Task: estimate the PBEsol on HSE06 geometries result for an iridium dopant on a silicon site in 4H-CSi (P63mc, No. 186) (4H polytype, charge -2, spin 3/2, on the hexagonal site of Si, about C3v symmetry, nucleus: Si with 4 C at 1.83 to 1.90 Å, 3.07 Å from the atom with the most spin, mean of 6 alike) (remark: the isotropic part lacks core polarization).
Answer: isotropic ²⁹Si hyperfine coupling a -6.41 MHz and axial ²⁹Si hyperfine coupling b (A∥ = a + 2b) -0.22 MHz

Q: What does DFT-HSE06 give for the bismuth–carbon complex (Bi_Si–C_Si) in Si (charge 0, spin 1/2, about C3v symmetry, nucleus: Si with 4 Si at 2.35 to 2.36 Å, 5.6 Å from the atom with the most spin, mean of 3 alike) (remark: the isotropic part lacks core polarization)?
A: The isotropic ²⁹Si hyperfine coupling a is -16.5 MHz and the axial ²⁹Si hyperfine coupling b (A∥ = a + 2b) is -0.76 MHz.